r²SCAN gives Li2CrBr4 (space group C2/m) (on the lattice of Li2CrCl4) a magnetic moment of 0.0 μB per atom. GGA-PBEsol gives PuRhGa (space group P-62m) (remark: not the ground state) a magnetic moment of 1.7 μB per atom. TASK predicts that NiCoPd3Al (space group P-6m2) (on the lattice of NiAuPd3Al) has a magnetic moment of 0.5 μB per atom. HSE predicts that Mn7Ge (space group Fm-3m) has a magnetic moment of 3.6 μB per atom.